Calculated properties

| Formula | System | Functional | Remark | Oxygen-17 quadrupolar coupling C_Q [MHz] | Asymmetry parameter of the nuclear quadrupole interaction |
|---|---|---|---|---|---|
| low-density a-InGaZnO₄ model with ρ = 5.24 g·cm⁻³ | O atom (bonded to 2 In and 1 Ga; to 2 In and 2 Ga without the defect; 3.96 Å from the defect) at an O vacancy holding two H (charge +2; as one H on metal and a hydroxyl; the missing O was bonded to 1 In, 1 Ga and 1 Zn; nearest metals Ga at 1.6 Å, Zn at 2.0 Å, Zn at 3.0 Å, In at 3.0 Å and In at 3.6 Å) | DFT-r2SCAN | such values missed their lab check; a learned potential made the glass | -2.58 | 0.58 |